Computed values

With HSE06 hybrid DFT, we obtain for Tl$_{2}$PtF$_{6}$ (No. 225) (constrained to the Cs$_{2}$PtF$_{6}$ lattice) a computed smallest direct gap of 4.548 eV.

Calculations on monoclinic Ga$_{2}$S$_{3}$ with M11 yield a computed smallest direct gap of 7.835 eV. Measurements on it find a band gap of 3.2 eV.